First-principles data

At the r2SCAN+SOC level, LuPdSn [P-62m] (r2SCAN structure) shows a ρ₀λ product along a (constant mean free path approximation) of 44.8 ×10⁻¹⁶ Ω m², a ρλ along the c axis at constant λ of 11.2 ×10⁻¹⁶ Ω m² and a resistivity scaling figure of merit ρλ (constant-λ approximation, from orientation-averaged σ) of 22.3 ×10⁻¹⁶ Ω m².